First-principles data

MACE-MPA-0 (machine-learned potential) predicts that a Zr_W center in hexagonal WC (1 in 18) has a ΔE_sub of 0.37 eV.
DFT (PBEsol) gives a P_S center (site 2 of 2) in ordered AgInS1.5Te0.5 (C2) (1 in 12) a ΔE_sub of 1.45 eV.
r2SCAN+rVV10+SOC gives Ga substituting for Si in Sc3CuZn3Si2 (P31m) (1 in 6) (remark: doubtful: it includes the strain energy of another functional's geometry) a ΔE_sub of 0.30 eV.
DFT (PBEsol) gives a Na_Ta center in B-Ta2O5 (1 in 8) a ΔE_sub of 13.04 eV.
r2SCAN+rVV10 gives an In_Si center in Ag2 Be1 Si1 Te4 (I-4) (1 in 4) a ΔE_sub of -0.30 eV.
PET-OMat-S (machine-learned potential) predicts that a Sn_Bi center in Bi1 Ga1 Pt5 (P4/mmm) (1 in 4) has a ΔE_sub of -0.92 eV.
r2SCAN meta-GGA gives a Ta_Nb center in Mo1 Nb1 Se2 Te2 (P-6m2) (1 in 4) (remark: doubtful: it includes the strain energy of another functional's geometry) a ΔE_sub of 0.10 eV.
HSE06 hybrid DFT predicts that a Ge_Cd center in sphalerite-type CdTe (1 in 16) (remark: doubtful: it includes the strain energy of another functional's geometry) has a ΔE_sub of 1.81 eV.
PET-OMat-S (machine-learned potential) gives a Pb_Ga center in Ga1 P1 Pt5 (P4/mmm) (1 in 4) a ΔE_sub of 1.64 eV.
HSE06+D3(BJ) predicts that Be substituting for Bi (3-fold site) in laitakarite (Bi4Se3) (R-3m) (1 in 16) (remark: doubtful: it includes the strain energy of another functional's geometry) has a ΔE_sub of 2.31 eV.
PET-OMAD-S (machine-learned potential) predicts that Hf substituting for Nb in Nb8Fe2PdSb4 (C2) (1 in 16) (remark: doubtful) has a ΔE_sub of -0.32 eV.
HSE06 hybrid DFT gives Ga substituting for Al in Co3Al2Si (P4/mmm) (1 in 8) (remark: doubtful: it includes the strain energy of another functional's geometry) a ΔE_sub of 0.70 eV.
HSE06 hybrid DFT gives an Au_Co center (next to 10 Co and 2 Cu) in Co6 Cu1 (C2/m) (1 in 30) (remark: doubtful: it includes the strain energy of another functional's geometry) a ΔE_sub of 0.60 eV.
HSE06 hybrid DFT predicts that an As_Cu center (site 1 of 2) in Cu3 Sb1 Se4 (I-42m) (1 in 12) (remark: doubtful: it includes the strain energy of another functional's geometry) has a ΔE_sub of 2.45 eV.
HSE06 hybrid DFT gives Si substituting for Ni (site 2 of 2) in CaNi4O8 (R-3m) (1 in 8) a ΔE_sub of -5.88 eV.
r2SCAN meta-GGA predicts that a Cl_B center in AlB2-type VB2 (P6/mmm) (1 in 16) has a ΔE_sub of 8.86 eV.
HSE06 hybrid DFT predicts that a Ta_Ca center in Al2 Ca1 O4 (P21/m) (1 in 4) has a ΔE_sub of 6.93 eV.
MS-PBEl gives P substituting for Se (site 2 of 2) in Pb8SSe6Te (Cmmm) (1 in 12) (remark: doubtful: it includes the strain energy of another functional's geometry) a ΔE_sub of 1.82 eV.
PET-OMAD-S (machine-learned potential) predicts that a Cl_Se center (site 1 of 2) in Sc2 Se3 (C2/m) (1 in 18) has a ΔE_sub of -0.55 eV.
SG4 gives Sb substituting for S (site 1 of 2) in HgZn5S4Te2 (R3) (1 in 8) (remark: doubtful: it includes the strain energy of another functional's geometry) a ΔE_sub of 2.18 eV.
r2SCAN+D3(BJ) predicts that a Nb_Mo center in Mo2 Se8 Ta1 W1 (Imm2) (1 in 4) (remark: doubtful: the cells may differ in a second way, such as a distortion that only some of them made, so their differences needn't come from the stated change) has a ΔE_sub of -0.69 eV.
HSE06 hybrid DFT gives Pb substituting for In (site 1 of 8) in In4P3Sb (P1) (1 in 16) (remark: doubtful: it includes the strain energy of another functional's geometry) a ΔE_sub of 1.44 eV.
r2SCAN meta-GGA gives Er substituting for Ti in B2 TiRu (Pm-3m) (1 in 16) (remark: doubtful: it includes the strain energy of another functional's geometry) a ΔE_sub of 2.16 eV.
r2SCAN+SOC predicts that an Ir_Cu center (site 2 of 2) in famatinite-type Cu3AsSe4 (1 in 12) (remark: doubtful: it includes the strain energy of another functional's geometry) has a ΔE_sub of 1.22 eV.
r2SCAN meta-GGA predicts that Co substituting for Ni in Rb2NiAs2 (C2/c) (1 in 6) has a ΔE_sub of 0.59 eV.
HSE06 hybrid DFT gives a Ge_Zn center (site 2 of 3) in Mo2 O9 Zn3 (P21/m) (1 in 6) a ΔE_sub of 2.05 eV.
optB88-vdW predicts that a Br_O center (next to 2 Sc and 1 Ta) in wolframite-type ScTaO4 (1 in 16) (remark: doubtful: it includes the strain energy of another functional's geometry) has a ΔE_sub of 6.10 eV.
rVV10 predicts that an In_Re center in Nb2 Re1 Se8 W1 (Pmm2) (1 in 4) has a ΔE_sub of 0.14 eV.
DFT (PBEsol) gives Ni substituting for Si (site 2 of 3) in Mg9Si5 (P63/m) (1 in 10) a ΔE_sub of 0.53 eV.
HSE06 hybrid DFT gives a Ge_Si center (next to 1 Rh, 1 Si and 7 Y) in Rh1 Si3 Y3 (P-1) (1 in 12) a ΔE_sub of -0.15 eV.
r2SCAN+D3(BJ) gives Cd substituting for In (site 1 of 4) in In4Ga4Se7Te (P1) (1 in 8) a ΔE_sub of 0.97 eV.
HSE06 hybrid DFT gives an Ag_Cd center (site 2 of 3) in ordered Cd0.5Zn0.5Te (C2) (1 in 9) a ΔE_sub of 1.56 eV.